Simulation summary

TiSe₂ (titanium selenide), sheet by DFT-LDA -> density of states within about 0.4 eV of the Fermi energy 0.382 states/eV per atom
MoTiS₃Te (P3m1) by PBE+D3(BJ) (remark: doubtful) -> density of states within about 0.4 eV of the Fermi energy 0.473 states/eV per atom, spin polarization near EF 12.69 %
NbWS₂Se₂ (P-6m2), vanadium dopant on a Nb site, sublattice concentration 1/4 by DFT-LDA -> density of states within about 0.4 eV of the Fermi energy 0.405 states/eV per atom, total magnetic moment per cell 0.000 μ_B, highest spin moment of any atom 0.000 μ_B
C15 NbCr₂ (Fd-3m), Ta dopant on a Nb site, with 25% tantalum by DFT (PBE) (remark: doubtful) -> density of states within about 0.4 eV of the Fermi energy 0.991 states/eV per atom
C15 SrPd₂, neutral H interstitial, 24 atoms per supercell by DFT (r2SCAN) -> density of states within about 0.4 eV of the Fermi energy 0.387 states/eV per atom
HfMnCoNi intermetallic (F-43m), Fe dopant on a Co site, with 12.5% iron by DFT-LDA -> density of states within about 0.4 eV of the Fermi energy 0.926 states/eV per atom, spin polarization near EF -20.61 %, total magnetic moment per cell 31.23 μ_B, highest spin moment of any atom 2.930 μ_B
W₂NbCrN₄ (tungsten niobium chromium nitride) (P3m1) by DFT (PBEsol) -> density of states within about 0.4 eV of the Fermi energy 0.474 states/eV per atom
Fe₂SnGe (iron tin germanide) (P-6m2) by DFT (PBE) -> density of states within about 0.4 eV of the Fermi energy 0.865 states/eV per atom, spin polarization near EF -45.60 %, highest spin moment of any atom 1.504 μ_B